- Ti₂IrSi₂(100) surface [No. 127], 6.1 Å film: LDA theoretical band gap Eg 0.00 eV